Relaxed structures from a DFT study of N on O's site near the interface of amorphous HfO2 on amorphous InGaZn4O7

They can include metastable forms and reference structures, such as a clean host or a free molecule. Learned potentials proposed many of the starting structures, and made any amorphous part.

A periodic cell (Ga11Hf40In11NO156Zn44, charge +1), relaxed in r2SCAN:
263
Lattice="11 0 0 0 11 0 0 0 26.5684" pbc="T T T"
O 7.176 0.621 0.012
O 4.387 8.567 0.113
O 10.949 7.035 0.55
O 2.949 6.416 0.669
In 1.5 2.452 0.771
O 9.771 9.411 0.789
O 6.793 8.957 0.89
Zn 0.235 10.672 1.042
Zn 7.355 7.065 1.111
Zn 5.69 1.693 1.175
O 6.189 5.473 1.355
O 1.263 4.381 1.473
Zn 2.889 8.287 1.463
In 8.091 10.442 1.53
O 5.094 10.884 1.524
O 1.868 9.842 1.576
Zn 4.463 6.05 1.952
N 10.899 1.331 2.223
Zn 10.2 7.885 2.174
Zn 3.289 10.961 2.198
O 2.704 1.842 2.377
Zn 5.59 9.148 2.528
O 9.395 0.802 2.589
O 5.685 2.877 2.658
O 8.931 4.142 2.695
Zn 6.934 4.316 2.729
O 8.427 7.271 2.766
O 4.298 7.792 2.892
Ga 9.713 2.626 3.11
Zn 1.524 5.118 3.204
O 7.12 10.123 3.504
O 3.538 5.358 3.571
O 0.168 6.477 3.642
Zn 1.224 1.68 3.746
In 3.862 3.182 3.666
O 10.287 9.151 3.891
O 3.987 10.63 4.05
In 9.036 5.792 4.165
Zn 5.773 0.307 4.384
O 1.817 3.458 4.413
Zn 8.269 8.83 4.52
Zn 10.087 0.017 4.565
O 7.104 4.892 4.623
Ga 3.648 6.998 4.638
O 2.243 8.342 4.565
Ga 0.45 7.956 4.74
O 10.067 2.026 4.809
O 1.293 0.256 5.137
O 5.032 2.115 5.095
Ga 2.764 10.01 5.21
Zn 6.395 3.397 5.55
O 8.289 7.264 5.671
O 5.099 7.404 5.695
Zn 1.11 4.676 5.88
O 10.091 5.032 5.879
O 8.896 10.416 6.023
Zn 6.561 6.174 6.134
O 2.456 6.098 6.197
Zn 9.585 3.187 6.33
O 6.034 10.875 6.361
Ga 1.152 1.395 6.634
O 0.143 7.969 6.554
Zn 5.395 9.004 6.743
Zn 4.669 1.307 6.798
O 7.78 2.467 6.803
Ga 7.72 0.528 6.927
O 5.383 4.552 6.909
O 3.338 9.478 6.911
O 0.553 3.086 6.984
In 9.504 6.641 7.341
Zn 10.247 9.624 7.321
O 2.835 1.127 7.386
Zn 3.728 5.325 7.498
Zn 2.025 7.712 7.533
O 0.013 0.408 7.695
O 7.664 5.564 7.966
O 6.366 8.368 8.342
O 5.228 2.044 8.517
In 6.589 3.683 8.455
Ga 2.683 10.5 8.473
O 7.714 0.292 8.737
O 10.71 5.616 8.746
O 9.425 8.455 8.713
Zn 0.694 3.948 8.773
O 3.486 6.942 8.831
O 1.429 9.171 8.786
O 2.653 4.193 8.905
Zn 3.323 2.388 9.225
Ga 0.24 0.979 9.441
Zn 4.651 8.388 9.447
Zn 5.757 0.578 9.639
In 6.765 6.495 9.606
O 4.204 10.282 9.601
O 2.046 0.824 9.829
O 10.69 2.654 9.828
In 7.727 9.379 9.788
O 5.373 4.932 10.039
In 10.958 8.99 10.296
Zn 8.291 1.376 10.428
O 7.383 3.142 10.421
O 10.109 10.929 10.39
In 3.316 5.556 10.461
Ga 10.303 5.956 10.482
O 8.449 6.152 10.882
O 6.066 8.03 10.851
O 6.922 0.012 11.093
O 4.089 2.123 11.053
O 0.562 7.162 11.056
Zn 5.587 3.38 11.378
In 3.334 0.015 11.536
O 8.956 8.894 11.485
Zn 8.433 4.3 11.643
O 10.433 4.59 11.737
Zn 10.772 2.659 11.786
O 1.588 9.831 11.916
O 2.305 4.625 12.082
O 3.717 6.94 12.078
Zn 2.066 7.99 12.17
O 9.09 1.625 12.301
Zn 9.429 10.652 12.251
Zn 2.748 2.694 12.4
Zn 8.311 7.422 12.546
Ga 5.179 7.979 12.568
O 4.723 9.769 12.587
Zn 6.392 10.8 12.944
O 1.023 1.846 12.976
Zn 0.587 5.46 13.083
O 5.146 4.033 13.174
O 6.556 7.048 13.409
O 3.705 0.959 13.469
O 8.184 4.124 13.564
Zn 3.489 5.13 13.63
Zn 1.049 10.888 13.692
O 6.539 1.632 13.785
O 1.394 7.137 13.768
Ga 8.269 2.291 13.866
O 9.545 6.686 13.883
O 10.214 9.989 13.882
Zn 6.485 5.111 13.969
Zn 10.748 8.137 14.328
O 7.171 9.6 14.283
O 2.955 3.227 14.401
O 10.935 4.285 14.639
Zn 4.081 10.277 14.601
Hf 4.804 2.247 14.686
O 4.522 8.222 14.717
O 2.182 9.744 14.882
Hf 1.138 2.707 14.988
O 9.307 1.536 15.185
Hf 9.276 5.271 15.332
O 3.106 5.772 15.445
Hf 2.581 7.73 15.408
Hf 8.747 10.335 15.379
Hf 6.512 7.856 15.521
O 0.971 0.876 15.618
O 7.257 5.905 15.61
O 4.766 0.695 16.023
O 5.103 3.777 16.047
O 8.465 8.354 16.123
O 8.191 3.772 16.232
O 0.644 7.941 16.152
O 7.538 0.462 16.562
O 10.249 10 16.634
O 1.838 3.324 16.816
Hf 1.309 10.273 16.864
O 5.369 6.556 17.018
O 5.871 9.097 17.014
Hf 3.388 4.647 17.126
O 9.8 6.02 17.125
Hf 8.732 2.078 17.217
O 2.901 8.766 17.185
Hf 6.593 4.716 17.371
Hf 10.098 8.024 17.464
Hf 5.84 0.061 17.669
O 1.945 0.684 18.09
O 10.242 3.508 18.071
Hf 4.466 7.917 18.186
O 10.136 1.022 18.303
O 7.24 2.85 18.332
O 2.968 6.222 18.348
Hf 0.907 2.293 18.501
O 4.883 4.26 18.509
O 0.35 9.355 18.643
O 7.675 5.823 18.76
O 8.759 8.644 18.942
O 7.471 0.251 19.032
O 4.728 9.864 18.981
O 5.098 1.472 19.228
O 2.303 3.778 19.235
Hf 9.564 5.102 19.186
O 0.252 6.786 19.317
Hf 9.345 10.596 19.566
O 5.6 7.381 19.838
Hf 4.178 3.211 20.088
Hf 1.822 5.646 20.094
Hf 7.188 1.96 20.307
Hf 7.636 7.63 20.269
O 8.625 3.61 20.401
Hf 1.058 8.758 20.387
O 0.605 1.96 20.499
O 2.387 10.293 20.572
Hf 4.353 10.944 20.575
O 10.92 4.635 20.749
O 2.711 7.532 20.677
O 8.958 1.099 20.867
O 8.953 6.366 20.956
O 5.893 3.391 21.117
O 10.853 10.313 21.05
O 3.324 1.648 21.176
O 3.551 4.957 21.225
O 8.317 9.501 21.315
O 6.148 0.502 21.477
Hf 10.009 2.719 21.552
Hf 4.67 7.327 21.682
Hf 1.569 0.71 21.827
O 4.718 9.4 21.896
O 6.703 7.919 22.15
O 10.937 7.94 22.059
O 1.375 5.873 22.328
Hf 10.186 5.861 22.483
O 7.825 2.485 22.743
O 5.724 5.848 22.687
Hf 6.627 9.965 22.68
O 1.648 3.14 22.868
Hf 9.877 9.835 22.85
O 10.811 1.083 22.961
Hf 6.498 4.026 22.982
O 1.614 9.673 22.982
Hf 2.866 4.569 23.137
O 10.261 3.89 23.218
O 3.562 7.276 23.381
Hf 1.53 7.661 23.442
O 8.249 5.429 23.472
O 4.575 3.419 23.596
O 8.26 10.818 23.647
O 2.402 0.925 23.75
O 8.837 8.2 23.771
Hf 7.096 7.042 24.101
O 5.729 0.612 24.368
Hf 0.455 2.443 24.469
O 10.96 6.661 24.471
O 6.092 8.891 24.505
Hf 7.735 1.501 24.644
O 10.775 9.627 24.725
Hf 4.018 1.83 24.812
O 2.44 5.624 24.849
Zn 9.077 4.132 24.922
O 7.104 3.531 25.013
Hf 1.822 10.378 24.956
O 9.51 2.058 25.159
O 5.592 6.113 25.291
O 2.121 8.372 25.278
O 2.302 2.912 25.469
Hf 3.873 7.106 25.463
Hf 9.86 8.032 25.629
O 10.916 4.082 25.745
O 3.629 10.984 25.782
O 8.184 6.953 25.918
O 0.818 0.832 26.046
Hf 5.526 10.135 26.081
Zn 5.85 4.402 26.266
O 4.832 2.738 26.399
Hf 1.073 5.573 26.397

A periodic cell (Ga11Hf40In11NO156Zn44, charge -1), relaxed in r2SCAN:
263
Lattice="11 0 0 0 11 0 0 0 26.5684" pbc="T T T"
O 4.521 8.528 0.028
O 3.026 6.356 0.634
O 10.929 6.972 0.606
O 9.822 9.398 0.84
In 3.019 3.089 0.929
O 6.883 9.055 0.916
Zn 5.987 1.671 1.144
Zn 7.342 7.13 1.119
O 1.938 9.905 1.176
Zn 0.185 10.89 1.189
O 6.244 5.531 1.289
Zn 2.951 8.3 1.326
O 1.419 4.375 1.412
O 5.12 10.947 1.488
In 8.233 10.547 1.617
Zn 4.392 5.823 2.068
Zn 3.284 10.993 2.121
Zn 10.171 7.859 2.222
O 4.535 3.806 2.266
O 2.61 1.777 2.499
O 7.149 2.186 2.538
Zn 5.613 9.197 2.472
N 10.162 0.923 2.598
Zn 6.827 4.199 2.564
O 8.999 4.227 2.566
O 4.317 7.791 2.748
O 8.363 7.282 2.787
Ga 9.004 2.438 2.903
Zn 1.348 5.151 3.154
Zn 0.884 1.762 3.38
O 7.174 10.11 3.493
O 0.053 6.472 3.687
O 3.221 5.568 3.834
O 10.203 9.077 3.917
In 3.612 3.341 4.043
O 4.01 10.519 3.955
In 8.91 5.674 4.096
Zn 5.778 0.308 4.284
Zn 9.858 0.029 4.386
O 1.501 3.449 4.38
Zn 8.193 8.648 4.401
O 6.93 4.766 4.481
Ga 3.644 7.261 4.463
O 2.151 8.428 4.576
O 8.825 2.156 4.745
Ga 0.377 7.93 4.793
O 1.253 0.396 4.996
O 5.105 2.167 4.952
Zn 6.945 2.95 5.127
Ga 2.698 10.138 5.149
O 8.076 7.155 5.637
O 5.015 7.492 5.629
Zn 0.863 4.682 5.873
O 9.892 5.013 5.891
Zn 6.324 6.028 5.96
O 8.943 10.519 6.032
Zn 9.442 3.151 6.307
O 6.035 10.933 6.286
O 2.062 5.997 6.548
Ga 1.14 1.397 6.557
O 10.96 7.946 6.572
Zn 4.671 1.376 6.709
Zn 5.355 9.061 6.715
O 3.37 9.709 6.831
Ga 7.703 0.546 6.925
O 0.334 2.998 6.929
O 5.222 4.648 6.926
O 7.673 2.469 7.015
O 2.818 1.282 7.329
In 9.329 6.616 7.308
Zn 10.158 9.624 7.292
Zn 3.575 5.325 7.519
O 0.171 0.283 7.686
Zn 1.677 7.456 7.771
O 7.621 5.504 8.044
O 6.288 8.379 8.328
In 6.464 3.688 8.368
Ga 2.635 10.492 8.407
O 5.158 2.02 8.497
O 7.679 0.234 8.733
Zn 0.61 3.956 8.703
O 10.688 5.68 8.719
O 9.357 8.451 8.72
O 1.454 9.078 8.822
O 3.412 6.91 8.933
O 2.546 4.146 8.98
Zn 3.275 2.36 9.194
Ga 0.236 0.964 9.402
Zn 4.579 8.368 9.412
Zn 5.732 0.539 9.567
In 6.691 6.455 9.61
O 4.17 10.267 9.573
O 2.038 0.772 9.789
O 10.665 2.629 9.79
In 7.662 9.343 9.792
O 5.316 4.897 10.087
In 10.913 8.975 10.273
Zn 8.228 1.369 10.411
O 7.332 3.126 10.412
O 10.117 10.919 10.377
In 3.281 5.504 10.5
Ga 10.255 5.952 10.463
O 6.025 8.006 10.836
O 8.409 6.149 10.897
O 6.866 0.008 11.082
O 4.043 2.104 11.058
O 0.497 7.162 11.095
Zn 5.568 3.338 11.379
O 8.916 8.9 11.493
In 3.347 10.996 11.513
Zn 8.399 4.27 11.609
Zn 10.762 2.641 11.75
O 10.407 4.572 11.702
O 1.606 9.821 11.935
O 2.269 4.614 12.134
O 3.701 6.893 12.147
Zn 2.053 7.973 12.182
Zn 9.428 10.65 12.237
O 9.075 1.611 12.286
Zn 2.732 2.682 12.4
Zn 8.319 7.403 12.55
Ga 5.171 7.947 12.552
O 4.715 9.731 12.594
Zn 6.38 10.785 12.937
O 1.014 1.837 12.954
Zn 0.564 5.453 13.061
O 5.153 4.011 13.197
O 6.551 7.045 13.417
O 3.741 0.923 13.485
O 8.194 4.114 13.553
Zn 3.49 5.124 13.654
Zn 1.069 10.865 13.683
O 6.552 1.614 13.8
O 1.396 7.122 13.795
Ga 8.279 2.284 13.865
O 9.55 6.672 13.899
O 10.219 9.974 13.871
Zn 6.502 5.098 13.97
Zn 10.757 8.127 14.337
O 7.179 9.605 14.287
O 2.966 3.194 14.394
O 10.937 4.271 14.617
Zn 4.091 10.252 14.609
Hf 4.816 2.229 14.693
O 4.527 8.215 14.773
O 2.198 9.718 14.902
Hf 1.14 2.695 14.982
O 9.322 1.528 15.182
Hf 9.293 5.244 15.344
Hf 2.588 7.702 15.444
Hf 8.761 10.349 15.367
O 3.129 5.75 15.483
Hf 6.526 7.854 15.522
O 0.991 0.849 15.572
O 7.289 5.904 15.604
O 4.792 0.692 16.057
O 5.129 3.749 16.09
O 8.482 8.366 16.127
O 8.179 3.748 16.224
O 0.653 7.951 16.175
O 7.558 0.46 16.572
O 10.262 10.02 16.628
O 1.851 3.316 16.781
Hf 1.326 10.285 16.862
O 5.448 6.577 17.033
O 5.904 9.115 17.014
O 9.834 6.035 17.126
Hf 3.442 4.587 17.161
O 2.912 8.763 17.223
Hf 8.761 2.071 17.253
Hf 6.646 4.728 17.402
Hf 10.094 8.057 17.463
Hf 5.883 0.079 17.687
O 10.279 3.493 17.91
O 1.969 0.717 18.051
Hf 4.518 7.933 18.183
O 10.197 1.046 18.331
O 3.03 6.213 18.334
O 7.325 2.914 18.402
Hf 0.954 2.329 18.521
O 4.983 4.299 18.555
O 0.341 9.395 18.662
O 7.757 5.85 18.801
O 8.768 8.669 18.955
O 4.799 9.858 19.002
O 7.588 0.357 19.054
O 2.511 3.732 19.102
O 5.094 1.46 19.205
Hf 9.714 5.066 19.155
O 0.341 6.827 19.35
Hf 9.437 10.628 19.622
O 5.649 7.378 19.827
Hf 4.271 3.17 20.098
Hf 1.919 5.606 20.052
Hf 7.708 7.532 20.215
O 0.262 4.369 20.326
Hf 7.368 2.026 20.403
O 8.842 3.616 20.397
Hf 1.128 8.724 20.363
O 0.812 1.833 20.497
O 2.483 10.253 20.63
Hf 4.429 10.951 20.597
O 2.8 7.507 20.689
O 9.139 1.16 20.932
O 9.113 6.348 20.95
O 5.986 3.438 21.107
O 10.983 10.31 21.078
O 3.452 1.623 21.326
O 3.475 4.807 21.272
O 8.454 9.534 21.342
O 6.263 0.504 21.436
Hf 10.316 2.798 21.543
Hf 4.726 7.383 21.679
Hf 1.661 0.645 21.94
O 4.828 9.426 21.915
O 6.81 7.915 22.103
O 0.067 8.016 22.089
O 1.325 5.858 22.32
O 5.739 5.87 22.594
Hf 6.774 9.961 22.606
O 7.747 2.471 22.734
Hf 10.044 6.159 22.731
O 1.45 3.009 22.88
Hf 10.02 9.864 22.871
O 10.869 1.011 23.029
Hf 6.451 4.049 23.026
O 10.183 4.164 22.995
Hf 2.694 4.45 23.131
O 1.734 9.686 23.14
O 3.657 7.367 23.412
Hf 1.634 7.657 23.479
O 4.533 3.422 23.573
O 8.157 5.411 23.573
O 9.013 7.973 23.663
O 8.351 10.748 23.686
O 2.39 0.925 23.916
Hf 7.105 7.078 24.097
O 5.813 0.638 24.329
O 6.25 8.946 24.459
Hf 7.788 1.479 24.586
O 0.055 6.699 24.572
Hf 4.093 1.748 24.715
Hf 0.562 2.252 24.729
Zn 9.168 4.072 24.786
O 2.468 5.619 24.79
O 10.802 9.582 24.766
O 7.1 3.456 25.024
O 9.551 2.097 25.14
O 5.644 6.037 25.197
Hf 1.895 10.306 25.208
O 2.144 8.266 25.376
O 2.466 2.949 25.481
Hf 3.938 7.03 25.464
O 0 4.105 25.579
Hf 9.908 8.044 25.718
O 3.77 10.954 25.761
O 8.16 7.088 25.912
O 0.814 0.77 26.098
Hf 5.661 10.126 26.074
Zn 6.01 4.408 26.29
O 4.888 2.641 26.435
Hf 1.084 5.554 26.367
O 7.321 0.552 26.504

A periodic cell (Ga11Hf40In11NO156Zn44, charge -1), relaxed in r2SCAN:
263
Lattice="11 0 0 0 11 0 0 0 26.5684" pbc="T T T"
Zn 9.912 1.515 0.251
O 3.08 6.281 0.599
O 10.992 6.867 0.571
O 9.732 9.125 0.845
In 2.668 2.773 0.851
O 6.81 8.95 0.912
O 1.814 9.832 1.027
Zn 7.268 6.984 1.123
Zn 2.854 8.186 1.22
O 1.423 4.347 1.416
O 6.095 5.273 1.387
O 5.135 10.998 1.479
Zn 5.549 1.894 1.564
In 8.239 10.385 1.571
Zn 0.533 0.104 1.759
N 9.736 0.886 2.004
Zn 4.231 5.292 2.064
Zn 3.317 10.699 2.098
O 2.102 1.316 2.205
Zn 10.154 7.766 2.216
O 4.146 3.248 2.35
Zn 5.729 9.235 2.529
Zn 6.933 4.148 2.722
O 8.355 7.147 2.722
O 8.929 4.043 2.757
O 4.027 8.507 2.766
O 6.961 2.078 2.926
Ga 8.937 2.24 3.087
Zn 1.459 5.099 3.224
O 7.167 10.112 3.526
O 3.249 5.883 3.574
O 0.091 6.537 3.66
In 3.073 2.262 3.938
O 10.248 9.204 3.941
O 3.819 0.109 4.052
In 8.95 5.717 4.116
Zn 5.948 0.62 4.223
Ga 3.657 7.486 4.288
O 1.599 3.574 4.47
O 6.911 4.945 4.526
Zn 10.241 0.037 4.675
O 2.143 8.552 4.71
Zn 8.267 8.936 4.689
O 9.502 1.812 4.777
Ga 0.387 7.979 4.796
O 1.217 0.391 5.145
O 4.865 2.233 5.109
Ga 2.701 10.238 5.233
Zn 6.1 3.569 5.526
O 5.05 7.696 5.458
O 8.142 7.261 5.678
Zn 0.933 4.678 5.912
O 9.914 5.032 5.874
Zn 6.363 6.33 5.88
O 8.883 10.392 6.105
Zn 9.43 3.163 6.178
O 6.084 10.998 6.206
Ga 1.072 1.479 6.625
O 2.094 6.026 6.587
O 10.958 7.962 6.579
Zn 5.435 9.159 6.676
Zn 4.62 1.249 6.771
O 7.638 2.546 6.822
Ga 7.721 0.619 6.881
O 3.506 9.864 6.866
O 0.304 3.075 7.007
O 5.386 4.817 6.964
In 9.388 6.611 7.324
O 2.754 1.318 7.425
Zn 10.186 9.627 7.378
Zn 3.626 5.35 7.486
O 0.061 0.364 7.728
Zn 1.662 7.445 7.807
O 7.777 5.475 8.172
O 6.326 8.408 8.29
In 6.592 3.695 8.425
Ga 2.653 10.534 8.446
O 5.197 2.079 8.481
O 7.684 0.32 8.708
Zn 0.651 4.001 8.736
O 10.789 5.758 8.748
O 9.388 8.453 8.783
O 1.447 9.127 8.784
O 3.457 6.942 8.935
O 2.607 4.18 8.973
Zn 3.295 2.385 9.203
Ga 0.24 1.006 9.441
Zn 4.621 8.406 9.371
Zn 5.75 0.605 9.584
In 6.748 6.486 9.621
O 4.197 10.302 9.593
O 10.704 2.679 9.84
In 7.694 9.395 9.774
O 2.032 0.777 9.854
O 5.38 4.915 10.091
In 10.948 9.02 10.314
Zn 8.284 1.371 10.42
O 7.381 3.127 10.438
O 10.109 10.954 10.401
In 3.339 5.521 10.49
Ga 10.285 5.995 10.482
O 6.055 8.041 10.812
O 8.446 6.175 10.938
O 6.89 0.028 11.074
O 4.08 2.11 11.053
O 0.522 7.203 11.12
Zn 5.597 3.348 11.38
O 8.919 8.935 11.512
In 3.364 10.998 11.526
Zn 8.44 4.296 11.623
O 10.442 4.606 11.72
Zn 10.785 2.671 11.788
O 1.621 9.813 11.938
O 2.309 4.616 12.121
O 3.739 6.894 12.149
Zn 2.089 7.967 12.184
O 9.102 1.626 12.307
Zn 9.436 10.667 12.266
Zn 2.757 2.684 12.395
Ga 5.209 7.953 12.526
Zn 8.346 7.434 12.568
O 4.739 9.731 12.603
Zn 6.411 10.779 12.93
O 1.039 1.834 12.968
Zn 0.609 5.45 13.07
O 5.175 4.004 13.196
O 6.569 7.043 13.409
O 3.745 0.92 13.483
O 8.216 4.115 13.562
Zn 3.519 5.118 13.647
Zn 1.088 10.862 13.69
O 6.567 1.606 13.799
O 1.425 7.115 13.795
Ga 8.29 2.284 13.875
O 9.566 6.679 13.912
O 10.245 9.971 13.88
Zn 6.518 5.099 13.959
Zn 10.787 8.124 14.334
O 7.195 9.591 14.283
O 2.984 3.191 14.397
O 10.96 4.264 14.622
Zn 4.112 10.244 14.612
Hf 4.831 2.218 14.691
O 4.545 8.211 14.784
O 2.213 9.711 14.902
Hf 1.16 2.684 14.982
O 9.335 1.516 15.185
Hf 9.305 5.237 15.332
Hf 2.615 7.69 15.438
Hf 8.775 10.325 15.37
O 3.147 5.737 15.475
Hf 6.536 7.837 15.524
O 1.006 0.845 15.597
O 7.295 5.888 15.603
O 4.809 0.673 16.048
O 5.143 3.735 16.079
O 8.494 8.344 16.12
O 8.198 3.736 16.225
O 0.677 7.931 16.171
O 7.572 0.437 16.567
O 10.279 9.987 16.621
O 1.873 3.293 16.792
Hf 1.339 10.254 16.859
O 5.444 6.543 17.031
O 5.923 9.083 17.028
O 9.845 6.005 17.122
Hf 8.775 2.051 17.237
Hf 3.447 4.58 17.153
O 2.922 8.739 17.22
Hf 6.649 4.697 17.39
Hf 10.112 8.023 17.454
Hf 5.893 0.045 17.685
O 10.288 3.461 17.94
O 2 0.668 18.066
Hf 4.518 7.899 18.186
O 10.202 1.001 18.307
O 3.029 6.185 18.333
O 7.319 2.86 18.38
Hf 0.964 2.273 18.499
O 4.973 4.252 18.54
O 0.35 9.369 18.659
O 7.755 5.812 18.789
O 8.783 8.625 18.93
O 7.568 0.282 19.046
O 4.773 9.837 18.986
O 2.475 3.707 19.142
O 5.114 1.433 19.22
Hf 9.697 5.042 19.156
O 0.339 6.8 19.333
Hf 9.433 10.58 19.602
O 5.658 7.343 19.82
Hf 4.257 3.139 20.085
Hf 1.9 5.581 20.063
Hf 7.721 7.51 20.217
Hf 7.328 1.965 20.375
O 8.79 3.598 20.398
O 0.206 4.387 20.398
Hf 1.11 8.686 20.363
O 0.784 1.81 20.474
Hf 4.421 10.905 20.597
O 2.788 7.487 20.668
O 2.469 10.205 20.672
O 9.112 1.124 20.876
O 9.113 6.313 20.949
O 5.975 3.412 21.083
O 10.95 10.268 21.087
O 3.551 4.866 21.236
O 3.439 1.579 21.306
O 8.436 9.442 21.303
O 6.253 0.444 21.434
Hf 10.264 2.751 21.498
Hf 4.718 7.301 21.661
Hf 1.634 0.621 21.926
O 4.833 9.354 21.875
O 6.804 7.82 22.099
O 0.049 7.943 22.076
O 1.351 5.827 22.294
Hf 6.771 9.861 22.571
O 7.743 2.422 22.693
O 5.693 5.826 22.688
Hf 10.097 6.052 22.706
O 1.595 3.042 22.782
Hf 10.029 9.76 22.901
O 10.844 1.099 22.964
Hf 6.475 4.006 22.985
O 10.261 4.001 23.104
Hf 2.81 4.484 23.111
O 1.54 9.691 23.182
O 3.652 7.39 23.393
O 8.186 5.368 23.501
Hf 1.629 7.631 23.487
O 4.577 3.377 23.555
O 8.344 10.735 23.588
O 9.006 7.948 23.675
O 2.304 0.913 23.925
Hf 7.111 7.031 24.123
O 5.736 0.61 24.286
Hf 7.666 1.383 24.525
Hf 0.571 2.399 24.506
O 0.048 6.639 24.518
O 6.274 8.912 24.457
Hf 4.037 1.724 24.705
O 2.46 5.659 24.735
Zn 9.082 4.092 24.832
O 10.694 9.623 24.859
O 7.098 3.421 25.002
O 9.487 2.052 25.105
O 5.657 6.026 25.281
Hf 1.746 10.328 25.303
O 2.42 3.059 25.35
Hf 3.953 7.035 25.449
O 2.106 8.274 25.364
O 10.897 4.049 25.662
Hf 9.894 7.966 25.759
O 3.69 10.975 25.777
O 8.162 6.93 25.927
O 0.749 0.986 26.077
Hf 5.63 10.149 26.094
Zn 5.898 4.298 26.253
O 7.375 0.397 26.362
O 4.79 2.597 26.424
Hf 1.121 5.476 26.356
O 4.466 8.554 26.546
